an isolated pair of neutral O and In atoms, lowest electronic state found, relative to the separate atoms
functional: scalar-relativistic Hartree-Fock
remark: not checked against measurements
interaction energy at a separation of 0.2 Å: 7392.6 eV
interaction energy at a separation of 0.25 Å: 4571.8 eV
interaction energy at a separation of 0.3 Å: 2991.6 eV
interaction energy at a separation of 0.35 Å: 2066.0 eV
interaction energy at a separation of 0.4 Å: 1487.6 eV
interaction energy at a separation of 0.45 Å: 1090.7 eV

tungstenite (tungsten(IV) sulfide) in P6₃/mmc, No. 194, interstitial H atom, 2H polytype, at the measured lattice, charge -1, Cs symmetry, local vibrational mode: the highest of 4, mainly a stretch of S-H
functional: r2SCAN
remark: rough, as the stretch pulls hard on its neighbours
H→D isotope shift of the defect's harmonic vibrational frequency: -435.4 cm-1
ratio of harmonic wavenumbers before and after replacing the H atom in the defect with deuterium: 1.402

pristine TiN(100), reaction SiH3(nBu) → C4H11Si* + H* (by C-H scission, with the H going to the surface's N; SiH3(nBu) = butylsilane), 1.16 nm² supercell, gas pressure 10 Pa
functional: transition-state theory on r²SCAN+rVV10
remark: this method missed its lab check on sticking probabilities; with estimated vibrations
log₁₀ of the Arrhenius prefactor for the surface reaction starting from the adsorbed state, in s⁻¹, at 250 °C: 14.5
log k (base 10, k in s⁻¹) for the surface reaction from the adsorbed state at 250 °C: 1.4

elementary reaction *Al(acac)I2 → *Al(acac)I + *I over Al/Rh-terminated RhAl(110), acac: acetylacetonate
functional: RPBE//rev-vdW-DF2
remark: the barrier may be too low, as DFT didn't follow the whole path
transition-state energy referenced to the vapour-phase reactant: -1.44 eV

first transition state in the aqueous cleavage of the Si-N bond of SiH(NH2)2-NHSiH3 (a cluster model of hydrogen-rich nitride or polysilazane) by H3PO4, 3 further explicit waters, etchant at 1 mol/L, associative path; at this point: Si-O forms
functional: ωB97M-V/SMD//B3LYP-D4
Si(central)–N(leaving) Wiberg index: 0.85
IAO charge on the central Si atom: 1.49 e
IAO atomic charge on the departing N atom: -1.17 e
Wiberg bond order (WBO) of the forming silicon–oxygen bond: 0.16

bare Ru(0001), surface Ru atom (bonded to H and 9 Ru, and to Si of the adsorbate; 0.1 Å above the adsorbate-free surface's top heavy atom; one of 3 alike) beside reacted SiH3(NiPr2) (split into C6H14NSi (on Ru) and 3 × H (on Ru)), coverage 0.99 per nm²
functional: r²SCAN+rVV10
remark: other products may be lower
bond length d(Ru-H): 1.81 Å
Ru-Ru bond length (min): 2.61 Å
longest Ru–Ru bond length: 2.81 Å
surface–adsorbate Ru–Si bond length: 2.35 Å

WF₆ + SiH₂I₂ → WF₅I + SiH₂FI (gas-phase ligand exchange)
functional: transition-state theory with Eckart tunneling on ωB97M-V//ωB97X-D3(BJ)
remark: not checked against measurements
log10 of the per-collision reaction probability at 100 °C in the high-pressure limit: -23.2
log10 of the per-collision reaction probability at 200 °C in the high-pressure limit: -19.5
log10 of the per-collision reaction probability at 300 °C in the high-pressure limit: -17.0
log10 of the per-collision reaction probability at 400 °C in the high-pressure limit: -15.3

isolated neutral N–Mn atom pair, spin treatment: unrestricted, state: lowest found
functional: scalar-relativistic r²SCAN
twice the total spin projection (2S_z) at 0.9 Å: 2
twice the total spin projection (2S_z) at 1 Å: 2
twice the total spin projection (2S_z) at 1.1 Å: 2
twice the total spin projection (2S_z) at 1.2 Å: 2
twice the total spin projection (2S_z) at 1.3 Å: 2
twice the total spin projection (2S_z) at 1.4 Å: 4

zinc-blende SiGe in F-43m, P on Si's site next to interstitial H, an ordered alloy, charge 0, atom: P with 1 H at 1.49 Å and 4 Ge at 2.38 to 2.73 Å, part of the defect
functional: PBEsol ΔSCF on r²SCAN geometries
remark: such values missed their lab check, which had only other elements; one k-point can split like atoms by about 0.3 eV
P 2p core-level binding energy shift relative to substitutional P on the Ge site in charge state +1: -0.52 eV

delta-Ni₅Ga₃, upper face (101), I parallel to the (101) plane and ⊥ [010], single grain, diffuse surfaces (p = 0), lattice parameters with a less than b
functional: r²SCAN + a Boltzmann size-effect model
remark: not checked against measurements; its bulk resistivity comes from a calculation that missed its lab check
film resistivity ρ at t = 5 nm, T = 295 K: 21.7 micro-ohm cm
film resistivity ρ at t = 10 nm, T = 295 K: 16.9 micro-ohm cm
film resistivity ρ at t = 20 nm, T = 295 K: 14.3 micro-ohm cm

surface step BH₂OC(CH₃)(CHC(CH₃)(O))* → BHOC(CH₃)(CHC(CH₃)(O))* + H* on the Rh(211) surface
functional: rev-vdW-DF2
remark: this method missed its lab check
activation energy from the adsorbed reactant: 0.28 eV
transition-state energy referenced to the vapour-phase reactant: -2.31 eV

isolated neutral Y–Re atom pair, lowest potential curve found, separated-atom asymptote set to zero
functional: scalar-relativistic Hartree-Fock
remark: not checked against measurements
interaction energy at a separation of 0.8 Å: 612.5 eV
interaction energy at a separation of 0.9 Å: 373.1 eV
interaction energy at a separation of 1 Å: 229.5 eV

anatase TiO2 with 1 Sr for Ti and 2 F for O in 8 formula units, lowest arrangement found, stress-free, space group P-42m
functional: HSE06 on r²SCAN+rVV10 geometries
remark: not checked against measurements
calculated bandgap: 3.63 eV

CF₂O(ads) on Ir(111)
functional: RPBE//rev-vdW-DF2
remark: the same calculation in rev-vdW-DF2 missed its lab check
adsorbate binding energy (negative = attractive): 0.44 eV
energy of formation from H₂O(g), CH₄(g), HF(g) and H₂(g): 3.43 eV

β-gallia in C2/m, No. 12, interstitial S atom, in the lowest-lying minimum on its diffusion path
functional: HSE06
remark: a rival form or path lies close; not checked against measurements
lowest principal value of the force dipole tensor at defect charge q = 0 (positive when it dilates the crystal): 18.6 eV
second-largest principal component of the elastic dipole tensor for charge state 0 (positive if the defect expands the lattice): 21.2 eV
highest principal component of the elastic dipole tensor, P_max (charge state 0, positive for expansion of the host): 29.9 eV

gaseous ZrEt4, name: tetraethylzirconium
functional: binary-encounter-Bethe (BEB) theory on Hartree-Fock orbitals with an ωB97M-V threshold
remark: not checked against measurements; Hartree-Fock's electronic state may differ from DFT's
total electron-impact ionization cross section at 70 eV: 28.3 Å²
total electron-impact ionization cross section at 100 eV: 27.3 Å²
total electron-impact ionization cross section at 200 eV: 21.3 Å²
total electron-impact ionization cross section at 500 eV: 12.4 Å²
total electron-impact ionization cross section at 1000 eV: 7.46 Å²